First-principles data

| formula | space group | system | functional | mean density of states in a window of roughly ±0.2 eV centred on EF [states/eV per atom] |
|---|---|---|---|---|
| RuPt | R-3m | (10-11) surface, 9.3 Å film | r2SCAN+SOC | 1.065 |